Calculated properties

compound  space group  case  functional  remark  result  expt.
Ti₃Sb(311) surface  Pm-3m, #221  12.4 Å thick film  DFT (PBEsol)  -  specific surface energy 1.73 J m⁻²  -
Ca₃Al₂Si₂  C2/m, #12  Zn_Al, substitution level 1/10  r²SCAN+D3(BJ)-ATM  doubtful: it includes the strain energy of another functional's geometry  substitutional energy -0.07 eV  -
Y₅RuAg₄  P4/mmm, #123  -  MACE-MPA-0 (machine-learned potential)  -  V/N 23.4 Å³ per atom  -
W₄MnCr₇Ge₂Si₂  Fmm2, #42  -  PBEsol+DMFT  -  maximum PM-phase persistent d-shell moment 1.349 μ_B; largest unscreened (instantaneous) d-shell local moment 2.326 μ_B; quasiparticle mass renormalization 1.678  -
chalcopyrite copper gallium telluride  -  Pt_Ga, substitution level 1/8  DFT (r2SCAN)  -  lattice constant a 6.040 angstrom; lattice parameter c 11.90 angstrom; average of the 4 shortest interatomic distances from the doping site 2.595 angstrom; change in cell volume per atom -0.747 %  -
AuNiBi₂  P-3m1, #164  neutral Bi_Ni, pure-element reservoirs, 36-atom supercell  PET-OMat-S (machine-learned potential)  -  E_f 1.71 eV  -
Li₂MoOF₅  Cm, #8  neutral Fᵢ, cell size N_atoms = 27  hybrid DFT (HSE06)  -  theoretical gap between the highest occupied and lowest unoccupied levels 2.704 eV; total spin moment per cell 2 μ_B; largest atomic spin magnetic moment 0.545 μ_B  -
WV₂O₆(001) surface  P4₂/mnm, #136  17.2 Å thick film  LDA+U  doubtful: the cells may differ in a second way, such as a distortion that only some of them made, so their differences needn't come from the stated change  DOS spin polarization near EF 90.40 %  -
Nb₅SiAs₂  I4/mcm, #140  -  TM  doubtful: it includes the strain energy of another functional's geometry  E_f -0.77 eV atom⁻¹  -
Ta₂VO₆(100) surface  P4₂/mnm, #136  9.5 Å thick film  DFT (PBEsol)  not the ground state  magnetic moment 0.28 μB/atom  -
Co₄Ni(100) surface  C2/m, #12  3.5 Å thick film  DFT (PBEsol)  -  density of electronic states g(E) within roughly 0.2 eV on either side of the Fermi level 1.325 states/eV per atom; DOS spin polarization near EF -75.49 %; largest atomic spin magnetic moment 1.789 μ_B  -
lithium stannate(100) surface  Cmc2₁, #36  5.0 Å thick film  optB88-vdW  doubtful: it includes the strain energy of another functional's geometry  specific surface energy 0.79 J m⁻²  -
CdInSbSe  R3m, #160  -  PET-OMat-S (machine-learned potential)  -  E_f -0.34 eV atom⁻¹  -
TaNbN2  P321  -  DFT (r2SCAN)  -  density of electronic states g(E) within roughly 0.4 eV on either side of the Fermi level 0.114 states/eV per atom  -
zinc metatitanate(010) surface  Cmc2₁, #36  20.5 Å thick film  hybrid DFT (HSE06)  -  theoretical energy band gap 4.04 eV  bulk ZnTiO3 (R-3): band gap 3.1 eV
Sn₂HgBi₂  P-1, #2  -  HSE12  -  density of electronic states g(E) within roughly 0.2 eV on either side of the Fermi level 0.393 states/eV per atom  -
Ta₂NbMoC₃  R3m, #160  Zr_Ta (3-fold site), substitution level 1/8  DFT (LDA)  -  density of electronic states g(E) within roughly 0.4 eV on either side of the Fermi level 0.431 states/eV per atom  -
B2 IrAl  Pm-3m  Au substituting for Ir, 1 in 16  r²SCAN-L  -  substitutional energy 2.43 eV  -
IrSn  P-3m1, #164  Ta_Sn, substitution level 1/18  DFT (PBEsol)  -  substitutional energy 0.09 eV  -
Sc6Rh5Ge  Immm  -  HSE03  -  density of electronic states g(E) within roughly 0.4 eV on either side of the Fermi level 0.373 states/eV per atom  -
K₄W₂OCl₁₀  Fmmm, #69  Br_Cl (3-fold site), substitution level 1/20  r²SCAN+SOC  -  density of electronic states g(E) within roughly 0.4 eV on either side of the Fermi level 0.519 states/eV per atom  -
SrBiO₂Br(010) surface  P2₁/m, #11  10.6 Å thick film  hybrid DFT (HSE06)  -  conduction band minimum below the vacuum level 1.72 eV  -
Ga₃P₂As  P3m1, #156  Sn_Ga (site 2 of 6), substitution level 1/24  PBEsol+D3(BJ)  doubtful  total spin moment per cell 0.002 μ_B; largest atomic spin magnetic moment 0.000 μ_B  -
AgAl(001) surface  Pmmn, #59  18.9 Å thick film  TM  -  vacuum work function 4.09 eV  -